formula  symmetry  case  functional  remark  result
Ga3Al3P4As2  P3m1  neutral P vacancy (site 1 of 4), 48-atom cell, from the pure elements  HSE06  doubtful: it includes the strain energy of another functional's geometry  formation energy 3.57 eV
tetragonal Mg2PdBi intermetallic  P4/mmm, No. 123  neutral Pd_Bi, simulation box of 32 atoms  HSE06  -  average DOS within approximately ±0.4 eV of the Fermi level 0.295 states/eV per atom
hexagonal titanium cobalt germanide (Ti2Co3Ge)  P63/mmc, No. 194  As_Ge, substituted fraction x = 1/6  r2SCAN  -  average DOS within approximately ±0.4 eV of the Fermi level 1.020 states/eV per atom
ZnGaBi  F-43m  (110) surface, 18.6 Å film  PBEsol+D3(BJ)  -  calculated band gap E_g 0.00 eV
ErTiGe  P4/nmm  (001) surface, 7.6 Å film  PBEsol  -  E_vac − E_F 2.89 eV
Cu2InGaS4  I-42m  Ag substituting for Cu, 1 in 8  PET-MAD-S 1.6 (machine-learned potential)  -  substitution energy E_sub 0.48 eV
tetragonal ordered V2Se0.75S0.25  I4mm, No. 107  -  MS-PBEl  -  average DOS within approximately ±0.4 eV of the Fermi level 0.740 states/eV per atom
monoclinic SrTeO4  P2/c, No. 13  (001) slab, 10.6 Å slab  PBEsol  -  ionization potential 6.31 eV
scheelite-type ScVO4  -  Nb_Sc, substituted fraction x = 1/8  r2SCAN  -  net spin magnetisation per cell 2 μ_B; largest local magnetic moment (spin contribution) 0.743 μ_B
Sr2Ca2Mg  I4/mmm  (110) surface, 11.7 Å film  HSE06  -  calculated band gap E_g 0.00 eV
rhombohedral HfTeH2  R3m, No. 160  As_Te, substituted fraction x = 1/16  HSE06  -  calculated largest spacing between adjacent energy levels near the Fermi level 0.714 eV; calculated gap between the highest occupied and lowest unoccupied levels 0.000 eV
monoclinic ordered ZnSe0.5Te0.5  Cm, No. 8  (010) slab, 4.1 Å slab  PBEsol  -  surface energy γ 0.29 J m-2
tetragonal barium bismuth oxide (Ba5Bi2O2)  P4/mmm, No. 123  Sn_Bi (12-fold site), substituted fraction x = 1/8  r2SCAN  doubtful  substitution energy E_sub 1.56 eV
orthorhombic potassium sodium phosphide (KNa2P)  Pmmn, No. 59  (100) slab, 4.9 Å slab  HSE12  -  calculated band gap E_g 0.84 eV
Fe4PtNi  -  (110) film, about 8 Å thick (on the ordered crystal's own axes), with Cu for the outermost Fe  r2SCAN  -  calculated band gap E_g 0.00 eV
tetragonal Ba2LaCo2TaO8  P4/mmm, No. 123  neutral La_Ba, simulation box of 28 atoms  PBEsol  -  average DOS within approximately ±0.4 eV of the Fermi level 0.408 states/eV per atom; spin polarization near the Fermi level -68.99 %; net spin magnetisation per cell 7.957 μ_B; largest local magnetic moment (spin contribution) 1.823 μ_B
monoclinic Sc3NO3  P21/m, No. 11  (010) slab, 7.8 Å slab  MACE-MPA-0 (machine-learned potential)  -  surface energy γ 1.72 J m-2
Ag6CdHg2Sn3S6Se6  P1  -  TPSSh  -  calculated band gap E_g 0.53 eV
monoclinic iron niobium oxide (FeNb2O6)  C2/m, No. 12  -  HSEsol  -  net magnetic moment μ 0.44 μB/atom
Zr4CN3  P-1  B substituting for C, 1 in 4  HSE06  doubtful: it includes the strain energy of another functional's geometry  substitution energy E_sub 0.88 eV
cubic TiFe4Au intermetallic  F-43m, No. 216  -  r2SCAN  doubtful  average DOS within approximately ±0.4 eV of the Fermi level 0.690 states/eV per atom; spin polarization near the Fermi level -51.19 %; largest local magnetic moment (spin contribution) 2.628 μ_B
V5Cr4Zn  P4/mmm  (101) surface, 5.7 Å film  r2SCAN  -  average DOS within approximately ±0.2 eV of the Fermi level 1.119 states/eV per atom
tetragonal Pt4Au intermetallic  I4/m, No. 87  (101) slab, 10.0 Å slab  r2SCAN+SOC  -  average DOS within approximately ±0.2 eV of the Fermi level 1.281 states/eV per atom
rhombohedral Sc3Fe8Ga intermetallic  R3m, No. 160  -  r2SCAN  doubtful: it includes the strain energy of another functional's geometry  formation energy per atom -0.10 eV atom⁻¹